Calculated properties

We ran r2SCAN on rock-salt VH and found that its theoretical density is 5.72 g/cc, its formation energy with respect to competing phases is 84 meV atom⁻¹, its E_coh per atom is 3.70 eV/atom and its D(EF) is 0.78 per eV per atom. In the lab, VH (phase not stated) shows a density of 5.4 g/cm³.

We ran r2SCAN+rVV10 on Zn2AlO6As (Pbcm, #57) and found that its theoretical density is 5.25 g/cc, its formation energy with respect to competing phases is 24 meV atom⁻¹ and its E_coh per atom is 4.75 eV/atom.

When Au3Ni2LaSb4 (P21/m, #11) is calculated with r2SCAN+rVV10, the net spin moment is 0.00 μB per atom.

When InCo4Fe3 (Im-3m, #229) is calculated with PBEsol, the theoretical density is 9.01 g/cc, the formation energy with respect to competing phases is 125 meV atom⁻¹ and the D(EF) is 0.51 per eV per atom.

We ran r2SCAN on the (3 3 1) surface of GaZnIrSc (F-43m, #216) and found that its E_surf is 1.15 J/m^2.

We ran r2SCAN on AlBrF4 (P21/c, #14) and found that its volume per atom is 14.5 Å³/atom.

When MoCuF5 (C2/c, #15) is calculated with HSE06, the calculated bandgap energy is 1.88 eV.

We ran r2SCAN on GaAuTi2 (P4/mmm, #123) (remark: the magnetic order is undecided) and found that its largest atom-resolved magnetic moment is 0.73 Bohr magnetons, its μ_0M_s is 0.00 T, its unsigned degree of spin polarisation at EF is 0.00 % and its magnetic energy difference ΔE = E_other − EFM (lowest-energy other order) is -4 meV per magnetic atom.

We ran r2SCAN+U on ZrFeO4 (I4/mcm, #140) and found that its E_form is -2.48 eV/atom.

We ran PBEsol+DMFT at 600 K with a fixed double counting, paramagnetic on Pd6NiSe4 (P21212, #18) (double counting: fixed, bands: pbesol, kelvin: 600) and found that its paramagnetic DMFT band gap is 0.0 eV, its mass enhancement m*/m from DFT+DMFT is 1.28, its DMFT-calculated electronic heat capacity coefficient per f.u. is 15.3 mJ/(mol K²), its largest persistent on-site moment along one axis in the paramagnetic DMFT solution is 0.24 Bohr magnetons and its maximum DMFT instantaneous local moment √⟨m_z²⟩ is 1.03 Bohr magnetons.

We ran r2SCAN+U on Fe23O33 (C2/m, #12) and found that its theoretical density is 4.50 g/cc and its formation energy with respect to competing phases is 45 meV atom⁻¹.

When Ge2As2Te5 (P-3m1, #164) (start: HSE06) is calculated with G0W0 from HSE06 with spin-orbit coupling, the classification margin from one-shot GW is 0.32 eV and the signed inversion gap at the G0W0 level (negative when bands are inverted) is 0.32 eV.

When In2F (P-3m1, #164) is calculated with a learned potential, on a structure that the potential relaxed and DFT didn't, the V_MLIP (MLIP-relaxed geometry, not DFT-relaxed) is 20.04 Å³/atom, the energy of formation ΔEf from a machine-learned interatomic potential at the geometry optimized with that potential rather than DFT is -0.975 eV/atom and the MLIP energy above competing phases (MLIP-relaxed structure, no DFT relaxation) is 247 meV atom⁻¹.

When Pd2CoTe2 (Ibam, #72) is calculated with PBEsol, the volume per atom is 17.7 Å³/atom.

When Fe14O21·2H2O (C2, #5) is calculated with r2SCAN+U+rVV10, the E_form is -1.58 eV/atom.

When MoO (P-4m2, #115) is calculated with r2SCAN+U, the net spin moment is 0.00 μB per atom.

We ran r2SCAN+U on FePtInO5 (Cc) and found that its largest atom-resolved magnetic moment is 3.86 Bohr magnetons, its μ_0M_s is 0.00 T and its magnetic energy difference ΔE = E_other − EFM (lowest-energy other order) is -105 meV per magnetic atom.

When RuCo3 (P-6m2, #187) is calculated with r2SCAN, the volume per atom is 11.6 Å³/atom.

We ran r2SCAN on Ru4B (P63/mmc, #194) and found that its E_form is 0.09 eV/atom.

When AlZr6Ge (F4132, #210) is calculated with r2SCAN, the largest atom-resolved magnetic moment is 0.11 Bohr magnetons, the μ_0M_s is 0.09 T, the unsigned degree of spin polarisation at EF is 9 % and the magnetic energy difference ΔE = E_other − EFM (lowest-energy other order) is 5 meV per magnetic atom.

We ran r2SCAN on Co2Mn3Ge5 (P212121, #19) and found that its theoretical density is 8.04 g/cc, its formation energy with respect to competing phases is 156 meV atom⁻¹, its E_coh per atom is 3.87 eV/atom and its D(EF) is 0.48 per eV per atom.

When CsMn2SbBr2 (Cm) is calculated with r2SCAN, the volume per atom is 31.9 Å³/atom.

We ran r2SCAN+U on AlMo2B3O9 (P-3, #147) and found that its incompressibility is 204 GPa.

We ran r2SCAN on RuFe3Lu2 (P63/mmc, #194) and found that its incompressibility is 129 GPa.

When Sr2AlIrS5 (Pnma) is calculated with r2SCAN, the volume per atom is 21.9 Å³/atom.

When Ca5CAs2 (P-62m, #189) is calculated with r2SCAN, the largest atom-resolved magnetic moment is 0.20 Bohr magnetons, the μ_0M_s is 0.01 T and the unsigned degree of spin polarisation at EF is 23 %.

When SnPb3AuKRbCs (Pc, #7) is calculated with r2SCAN+rVV10, the volume per atom is 39.0 Å³/atom.

When InVTe3 (P21/m) is calculated with HSE06+D3 (remark: the magnetic order is undecided), the net spin moment is 0.40 μB per atom.

We ran r2SCAN on Tc2Nb4O15 (P-1, #2) and found that its calculated smallest direct gap is 0.54 eV.

When BeNi2Si2 (P-3m1, #164) is calculated with r2SCAN, the incompressibility is 187 GPa.

When the (10-11) surface of TiP-type HfAs (P63/mmc, #194) is calculated with r2SCAN, the E_surf is 1.36 J/m^2.

When CoGeS3 (C2221, #20) is calculated with HSE06, the calculated bandgap energy is 2.76 eV.